| crystal | symmetry | case | method | remark | result |
|---|---|---|---|---|---|
| Si | - | Au–S defect pair (Au_{Si}–S_{Si}), ground-state configuration in each charge state | hybrid DFT (HSE06) | the spin is unsure | ΔE^f (q = +1, EF = Ev, hydrostatic, ΔV/V0 = -1.5%) 28 meV; ΔE^f (q = +1, EF = Ev, hydrostatic, ΔV/V0 = +1.5%) -33 meV; change in defect formation energy at -2% biaxial strain in the (001) plane, most favorable orientation, charge state +1, Fermi level at the VBM 107 meV; change in defect formation energy at +2% biaxial strain in the (001) plane, most favorable orientation, charge state +1, Fermi level at the VBM 84 meV; ΔE_form (-1% strain, uniaxial stress ∥ [110], q = +1, EF at VBM, most stable orientation) 52 meV; ΔE_form (+1% strain, uniaxial stress ∥ [110], q = +1, EF at VBM, most stable orientation) -6 meV |
| pristine Mo(110) | - | C atom (bonded to 3 H and C; one of 2 alike) of intact adsorbed Hf(MeCp)2Me(OMe), surface concentration Γ = 0.65 nm⁻² | r2SCAN on r2SCAN+rVV10 geometries | partly dissociated, with a bond stretched by over 18%; at best metastable, as a reacted form is lower | atoms-in-molecules (AIM) charge on C in the ground state 0.04 e; net Bader charge of the core-ionized carbon atom, core-hole charge included -1.15 e; adsorbate Bader electron gain in the core-hole state (overstates charge transfer) 0.56 |
| the aqueous cleavage of the Si-O bond of SiF3-OSiH3 (a cluster model of SiO2) by HF | - | 6 further explicit waters, etchant at 1 mol/L, associative path | B3LYP-D4/C-PCM | this method missed its lab check; rough, as its top isn't a saddle | rise in G at 25 °C evaluated between the same two points as the ωB97M-V barrier 33.8 kJ/mol |
| diamond (C) | - | substitutional Co atom, charge -1, spin 1, about C3v symmetry, nucleus: C with 3 C at 1.51 to 1.52 Å and 1 Co at 1.76 Å, 1.76 Å from the atom with the most spin | hybrid DFT (HSE06) | - | isotropic HFCC for ¹³C -22.2 MHz; dipolar ¹³C hyperfine coupling constant T (A∥ = a_iso + 2T) -2.40 MHz; ∫(ρ↑ − ρ↓) dV over the atom's Voronoi cell -0.055 electrons; net s-electron spin within the atom's projector augmented-wave sphere -0.008 electrons; site-projected net spin of p character (PAW sphere) -0.049 electrons |
| a-HfO2 with 6.7 surface OH sites per nm² | - | band of the bend of OH bonded to two Hf (the 4th highest in wavenumber of 4 such; one mode per cell) at the reacting site before the step O-H* + HfCl4 → O-HfCl3* + HCl, 1.2 nm² supercell | DFT (PBEsol) | not checked against measurements; one small patch, and a learned potential made the glass; less sure, as it couples to atoms that were held | IR band intensity per simulation cell (electric field along the surface normal) 22 km/mol |
| 2H-MoTe2 | P63/mmc | Er on Mo's site, with the pure elements as reservoirs | hybrid DFT (HSE06) | a hybrid suits this metal reservoir poorly; the guest's 4f shell is frozen; not checked against measurements | formation energy ΔEf with the Fermi level at the center of the bandgap -0.82 eV; most stable charge state with the Fermi level at midgap -1 e; defect formation energy at the valence band maximum (q = 0) -0.62 eV; defect formation energy at the valence band maximum (q = -1) -0.22 eV; defect formation energy at the valence band maximum (q = -2) 0.52 eV; defect formation energy at the valence band maximum (q = -3) 1.67 eV |
| ordered AlSb0.5As0.5 | P-4m2 | H on the As site, alloy with an ordered atomic arrangement | r2SCAN+rVV10 with HSE06 band edges | spin-orbit coupling matters here, and is left out; a lower state may be missing | (2+/0) transition level above the valence band 0.37 eV; (2+/0) transition level below the conduction band 0.96 eV |
| NbB2 | P6/mmm | vacancy-mediated Si diffusion, substitutional on the Nb site, paired with V_Nb | RPBE on r2SCAN geometries | not checked against measurements; a structure wasn't relaxed in its final electronic state; an upper bound; activation energies built on it missed their lab check | migration barrier within the (001) plane 3.89 eV; upper bound on the migration barrier for three-dimensional diffusion 6.44 eV; E_saddle,max (solute hops) − E_min (solute–vacancy pair) 0.31 eV |
| bare Al(111) | - | surface Al atom (bonded to 6 Al, and to W of the adsorbate; level with the adsorbate-free surface's top heavy atom) beside the adsorbed product of the step WCl4* → WCl3* + Cl* (earlier: WCl5 dissociates at its bond to Cl), coverage 0.91 per nm² | r2SCAN on r2SCAN+rVV10 geometries | the product may have lower forms | atoms-in-molecules (AIM) charge on Al in the ground state 0.68 e; net Bader charge of the core-ionized aluminum atom, core-hole charge included -1.00 e |
| aqueous cleavage of the Si-O bond of Si(CH3)(OH)2-OSiH3 (a cluster model of a low-k organosilicate) by water (helped by F⁻) | - | 3 additional explicit water molecules, 1 M etchant, associative mechanism | LC-ωPBE-D3(BJ)/SMD//B3LYP-D4 | this method missed its lab check; no saddle was found, so a constrained structure stands in for it; in ωB97M-V/SMD it lies below a neighboring minimum, so is no barrier from that side | Gibbs free energy of the first transition state (Si-O bond formation and H transfer) relative to the separated reactants at 25 °C 79.3 kJ/mol |
| gaseous RhCp(OH2) | - | name: aqua(cyclopentadienyl)rhodium | CCSD(T)//ωB97X-D3(BJ) | not checked against measurements | ionisation energy (vertical) 6.09 eV; adiabatic IE 5.77 eV; vertical electron affinity EA_v 0.23 eV; adiabatic electron affinity for forming the anion as weakly bound fragments 0.51 eV; VDE (anion optimizes to a loose complex of fragments) 1.15 eV |
| LiF | Fm-3m | (2 1 0) slab, 16.1 Å thick slab, relaxed (1×1) surface cell, cleaved between planes 0.89 Å apart, both surfaces terminated by Li and F, topmost F atom | DFT (r2SCAN) | - | out-of-plane displacement Δz from the bulk site (positive outward) 0.01 Å; lateral displacement relative to the bulk-terminated position 0.14 Å; Bader effective charge Q -0.91 e; shortest fluorine-lithium distance 1.877 Å |
| P21/c-phase Hf0.5Zr0.5O2 with 6.25% of the cation sites taken by Al and 3.12% of the anion sites taken by Cl | - | zero stress, one Hf15Zr15Al2O62Cl2 special quasirandom structure (SQS) | r2SCAN+rVV10 | - | direction-averaged clamped-strain static permittivity 18.6; smallest principal component of the clamped static dielectric tensor 15.9; median principal value of the static relative permittivity tensor, constant strain 19.1; largest principal static dielectric constant at fixed strain 20.8 |
| BP | F-43m | interstitial He at the coherent twin boundary on (111), a rotation twin, charge 0, relative to its lowest site in the bulk | PBEsol on rescaled r2SCAN geometries (VASP) | not checked against measurements | site energy ΔE with a coordination shell of 3 B and 3 P, 0.0 Å from the central plane of the planar defect -0.522 eV |
| the reaction Ru(C2H5)Cp(CO)2* → Ru(C2H5)(CO)2* + (Cp)* on Ru(0001) precovered with 7.5 CO per nm² | - | 1.59 nm² cell | r2SCAN+rVV10//rev-vdW-DF2 | the same calculation in rev-vdW-DF2 missed its lab check on clean surfaces' barriers; DFT didn't follow the whole path | intrinsic activation energy of the surface step, from the adsorbed reactant 1.50 eV; transition-state energy relative to the gas-phase reactant -1.42 eV |
| TiSi2(131) surface step SiH3(ad) → SiH2(ad) + H(ad) (Strukturbericht C54, Si/Ti-terminated, cell edges a < b < c) | - | - | RPBE//rev-vdW-DF2 | not checked against measurements | energy change of the surface reaction, each species adsorbed on its own -0.03 eV |